Calculated properties

crystal  space group  system  theory  remark  result
(1 0 0) Ti2VO5 surface  C2/c, no. 15  VO-terminated, with O beneath, from the bulk band edges  r2SCAN+U  -  conduction band minimum below the vacuum level 3.28 eV
YSnF7  P21/c  Tm on Y's site, in the growth that favours it most  r2SCAN with HSE06 band edges  further charges may be stable  energy of defect formation with the Fermi level at the gap centre 0.13 eV